Computed values

formula & symmetry & method & Debye temperature derived from elastic moduli [K] \\
\hline
ordered Ta₀.₅Nb₀.₅P & No. 25 & DFT-PBEsol & 503.1 \\